Computed values

Calculations on monoclinic Sc$_2$TaC$_2$ [C2/c, #15] with DFT-r2SCAN yield a mean separation ⟨d⟩ between carbon and its 6 closest neighbors of 2.271 Å.